DFT results

DFT (PBEsol) gives Hf2AlGe (Amm2) a density of 10.47 g/cm³, an energy above competing phases of 44 meV/atom and a states at Fermi level of 0.50 per eV per atom.

r2SCAN meta-GGA predicts that trigonal Th3La2Na (P-3m1) has a density of 7.99 g/cm³, an energy above competing phases of 34 meV/atom, a cohesive energy of 4.43 eV/atom and a states at Fermi level of 1.02 per eV per atom.

r2SCAN meta-GGA predicts that tetragonal AuW2Ti (P4/nmm) (spin-unpolarized) has a density of 15.52 g/cm³, a cohesive energy of 6.19 eV/atom and a states at Fermi level of 0.881 per eV per atom.

r2SCAN meta-GGA predicts that hexagonal In3Nb6C4 (P63/mmc) has a density of 8.09 g/cm³, an energy above competing phases of 18 meV/atom, a cohesive energy of 6.39 eV/atom and a states at Fermi level of 0.35 per eV per atom.

r²SCAN+rVV10 gives tetragonal GaHgLiGeP4 (I-4) a density of 4.18 g/cm³, an energy above competing phases of 115 meV/atom and a cohesive energy of 3.15 eV/atom.

r2SCAN meta-GGA gives La2RuRhGe2 (P-4m2) a density of 7.87 g/cm³, an energy above competing phases of 14 meV/atom, a cohesive energy of 5.42 eV/atom and a states at Fermi level of 0.53 per eV per atom.

r2SCAN meta-GGA gives orthorhombic ordered Ba0.75Ca0.25O (Amm2) a density of 5.34 g/cm³, an energy above competing phases of 103 meV/atom and a cohesive energy of 5.22 eV/atom.

r2SCAN meta-GGA predicts that monoclinic ScBe3Zn3Mg6LiS14 (Pm) has a density of 2.95 g/cm³, an energy above competing phases of 50 meV/atom and a cohesive energy of 4.04 eV/atom.

r²SCAN+rVV10 predicts that hexagonal Ta6Ba7O21 (P63/mmc) has a density of 8.19 g/cm³, an energy above competing phases of 29 meV/atom and a cohesive energy of 7.00 eV/atom.

r2SCAN meta-GGA gives orthorhombic MnTiSi4 (F222) a density of 4.64 g/cm³, an energy above competing phases of 101 meV/atom, a cohesive energy of 4.72 eV/atom and a states at Fermi level of 0.21 per eV per atom.

r2SCAN meta-GGA predicts that tetragonal SrTiO3 (I4/mcm) has a density of 5.12 g/cm³, an energy above competing phases of -46 meV/atom and a cohesive energy of 6.44 eV/atom. When SrTiO3 (Pm-3m) is measured, the density is 5.13 g/cm³ (specific gravity).

r2SCAN meta-GGA gives cubic GaRbF3 (Fm-3m) a density of 4.22 g/cm³ and a cohesive energy of 3.99 eV/atom.